Computed values

Calculations on TiSiO4 [I-4] with DFT (LDA) yield a mixing energy relative to SiO$_{2}$ and TiO$_{2}$ in the I-42d structure of 6.832 meV per atom.